HSE gives a neutral Na monovacancy (V<sub>Na</sub>) in cubic NbNa<sub>3</sub>Se<sub>4</sub> in I-43m (32-atom simulation cell, with respect to the elemental phases) (remark: doubtful: it includes the strain energy of another functional's geometry) a defect formation energy of 3.1 eV.

rVV10 gives a neutral Te monovacancy (V<sub>Te</sub>) (site 3 of 5) in monoclinic In<sub>2</sub>Sb<sub>2</sub>SeTe<sub>5</sub> in Cm (30-atom simulation cell, with respect to the elemental phases) a defect formation energy of 1.4 eV.

GGA-PBEsol gives a neutral Pb monovacancy (V<sub>Pb</sub>) in orthorhombic Cd<sub>2</sub>PbTe<sub>3</sub> in Pmn2<sub>1</sub> (24-atom simulation cell, with respect to the elemental phases) a defect formation energy of 1.9 eV.

GGA-PBEsol predicts that a neutral Si monovacancy (V<sub>Si</sub>) (site 3 of 11) in monoclinic Ge<sub>4</sub>Si<sub>11</sub>C in Pm (32-atom simulation cell, with respect to the elemental phases) has a defect formation energy of 2.6 eV.

LDA gives a neutral C interstitial in Sc3CoAl3Sn2 in P31m (27-atom cell, from the pure elements) (remark: doubtful: it includes the strain energy of another functional's geometry) a defect formation energy of 0.5 eV.

WC predicts that a neutral Hf-on-Ba antisite (Hf<sub>Ba</sub>) in rhombohedral HfBaAs<sub>2</sub> in R-3m (28-atom simulation cell, with respect to the elemental phases) (remark: doubtful: it includes the strain energy of another functional's geometry) has a defect formation energy of 2.4 eV.

SOGGA gives a neutral native Te interstitial (Te<sub>i</sub>) in orthorhombic Zn<sub>3</sub>HgTe<sub>4</sub> in Pmm2 (32-atom simulation cell, with respect to the elemental phases) (remark: doubtful: it includes the strain energy of another functional's geometry) a defect formation energy of 1.8 eV.

r²SCAN gives a neutral Ti monovacancy (V<sub>Ti</sub>) in trigonal NbTiZr<sub>4</sub>N<sub>6</sub> in P3m1 (48-atom simulation cell, with respect to the elemental phases) a defect formation energy of 2.7 eV.